compound, symmetry, system, theory, remark, result
BiOI monolayer supported on TaS₂, -, -, r2SCAN+rVV10 with HSE06 band edges, "this method failed a lab check: a barrier's change between two contacts, against spectra", n-type Schottky barrier height 1.20 eV; p-type Schottky barrier height 0.851 eV
D019 Ni₃In, -, partner: Zn(0001), r²SCAN, -, work of adhesion W_ad on Zn(0001) (r2SCAN) 2.24 J/m^2; wetting ratio with the zinc (0001) surface calculated using the r²SCAN meta-GGA 2.87; specific interfacial energy in contact with zinc (0001) using the r2SCAN functional -0.20 J/m^2
Ca₂Sm₂MgMn₄As₄O₄, "I4/mmm, No. 139", -, r²SCAN, -, average volume per atom 17.1 Å3/atom
Pm-3m RuAl(110) on F-43m CdS(110), -, -, r2SCAN+rVV10 with HSE06 band edges, this method failed a lab check: a barrier's change between two metals on one substrate, n-type Schottky barrier height -0.0411 eV; p-type Schottky barrier height 2.15 eV
Th₆In₂O (311) surface, "Fm-3m, No. 225", -, r²SCAN, -, WF 3.07 eV
Amm2 BaTiO3(010) on F-43m ZnS(100), -, -, r2SCAN+rVV10 with HSE06 band edges, -, VBM of BaTiO₃ relative to ZnS -1.10 eV; CBM of BaTiO₃ relative to ZnS -0.986 eV
orthorhombic AlInN₂(010) [wurtzite (10-10)]/trigonal SiO₂(10-10) junction, -, -, r2SCAN+rVV10, -, shortest interatomic distance across the interface 1.76 Å
Fe₂Co₃B₂, "I4₁/amd, No. 141", -, r²SCAN, -, ΔH_f -0.10 eV/atom
InGaAs (In content 68.75%)/In₀.₆₈₇₅Al₀.₃₁₂₅As₀.₁₂₅P₀.₈₇₅ on In₀.₇₅Al₀.₂₅As(001), -, -, HSE06 + SOC, -, CBM of In₀.₆₈₇₅Al₀.₃₁₂₅As₀.₁₂₅P₀.₈₇₅ relative to In₀.₆₈₇₅Ga₀.₃₁₂₅As 0.776 eV; VBM of In₀.₆₈₇₅Ga₀.₃₁₂₅As relative to In₀.₆₈₇₅Al₀.₃₁₂₅As₀.₁₂₅P₀.₈₇₅ 0.345 eV; calculated E_g(In₀.₆₈₇₅Ga₀.₃₁₂₅As) 0.405 eV; calculated E_g(In₀.₆₈₇₅Al₀.₃₁₂₅As₀.₁₂₅P₀.₈₇₅) 1.53 eV
orthorhombic SrZrO₃(010)/orthorhombic CaZrO₃(010) junction, -, -, r2SCAN+rVV10, -, interface separation energy 2.97 J/m^2; shortest interatomic distance across the interface 2.09 Å; interface dipole 1.12 eV
α-YAl₃, -, -, r²SCAN, -, calculated energy band gap 0.00 eV
InGaAs (In content 37.5%)/InAlP (In content 56.25%) on In₀.₁₂₅Ga₀.₈₇₅As(001), -, -, HSE06 + SOC, -, CBM of In₀.₅₆₂₅Al₀.₄₃₇₅P relative to In₀.₃₇₅Ga₀.₆₂₅As 0.576 eV; VBM of In₀.₃₇₅Ga₀.₆₂₅As relative to In₀.₅₆₂₅Al₀.₄₃₇₅P 0.811 eV; calculated E_g(In₀.₃₇₅Ga₀.₆₂₅As) 0.792 eV; calculated E_g(In₀.₅₆₂₅Al₀.₄₃₇₅P) 2.18 eV